formula & space group & system & method & result \\
\hline
Au₃RbSi & #160 & +0.5% (112̄0) biaxial strain & PET-OMat-S (machine-learned potential) & E(ε) − E(0) 0.298 meV per atom; avg. in-plane stress (+ = tension) 0.391 GPa \\
GeMg₂O₄ & #74 & uniaxial [001] strain of +2% & PET-OMat-S (machine-learned potential) & E(ε) − E(0) 2.193 meV per atom; uniaxial tensile stress (negative in compression) 3.254 GPa \\
AlNbO4 & Cmmm & -1% biaxial strain in the (100) plane & DFT-r2SCAN & E(ε) − E(0) 4.366 meV per atom; avg. in-plane stress (+ = tension) -6.663 GPa \\
OZn & - & -2% (101̄0) biaxial strain & DFT-r2SCAN & E(ε) − E(0) 5.471 meV per atom; avg. in-plane stress (+ = tension) -3.663 GPa \\